Computed values

r2SCAN+SOC predicts that the (001) surface of tetragonal WSi2 (I4/mmm) (3.9 Å film) (remark: doubtful: it includes the strain energy of another functional's geometry) has a surface energy per unit area of 2.57 J/m2.
PBE predicts that an ordered Hg0.5Zn0.5Se0.5Te0.25S0.25(11-20) slab (R3m, #160) (slab thickness = 8.6 Å) has a surface energy per unit area of 0.07 J/m2.
r2SCAN+SOC predicts that an ordered TiSi0.5Ge0.5(010) slab (C2/m, #12) (slab thickness = 3.6 Å) (remark: doubtful: it includes the strain energy of another functional's geometry) has a surface energy per unit area of 1.68 J/m2.
LDA predicts that a SnNi(110) slab (Pnma, #62) (slab thickness = 9.6 Å) (remark: doubtful: it includes the strain energy of another functional's geometry) has a surface energy per unit area of 1.58 J/m2.
PBEsol gives a Ti2SO(010) slab (Imm2, #44) (slab thickness = 9.2 Å) a surface energy per unit area of 1.88 J/m2.
PBE predicts that a ZnAl3(111) slab (Pm-3m, #221) (slab thickness = 7.0 Å) has a surface energy per unit area of 0.70 J/m2.
MACE-MPA-0 (machine-learned potential) gives an AlGaO3(11-20) slab (R3c, #161) (slab thickness = 9.9 Å) a surface energy per unit area of 1.57 J/m2.
r2SCAN+rVV10 gives an alpha-quartz SiO2(0001) slab (P3_221, #154) (slab thickness = 7.3 Å) (remark: doubtful: it includes the strain energy of another functional's geometry) a surface energy per unit area of 2.60 J/m2. When SiO2 (quartz, P3121) is measured, the mean surface energy is 0.78 J/m² (powder).
revTPSS gives the (0001) surface of α-quartz GeO2 (P3121) (5.7 Å film) (remark: doubtful: it includes the strain energy of another functional's geometry) a surface energy per unit area of 1.69 J/m2.
r²SCAN predicts that a CuRbBr3(010) slab (Pbcn, #60) (slab thickness = 6.1 Å) (remark: not the ground state; doubtful: it includes the strain energy of another functional's geometry) has a surface energy per unit area of 0.10 J/m2.
PBEsol predicts that a Ti2Hf(11-20) slab (P-6m2, #187) (slab thickness = 9.3 Å) has a surface energy per unit area of 2.07 J/m2.
PBE gives a Nb2C(100) slab (Pnma, #62) (slab thickness = 10.9 Å) (remark: doubtful: it includes the strain energy of another functional's geometry) a surface energy per unit area of 3.14 J/m2.
rev-vdW-DF2 predicts that an Al2BaTe4(100) slab (I422, #97) (slab thickness = 8.5 Å) (remark: doubtful: it includes the strain energy of another functional's geometry) has a surface energy per unit area of 0.30 J/m2.
r²SCAN gives a Cu5Ni(010) slab (C2/m, #12) (slab thickness = 3.8 Å) (remark: doubtful: it includes the strain energy of another functional's geometry) a surface energy per unit area of 1.87 J/m2.
revPBE predicts that the (111) surface of Mo (Im-3m) (4.6 Å film) (remark: doubtful: it includes the strain energy of another functional's geometry) has a surface energy per unit area of 3.02 J/m2. Measurements on Mo (Im-3m) find a mean surface energy of 2.6 J/m².
PBE predicts that an ordered Ta0.6Nb0.4(001) slab (C2/m, #12) (slab thickness = 10.3 Å) (remark: doubtful: it includes the strain energy of another functional's geometry) has a surface energy per unit area of 2.34 J/m2.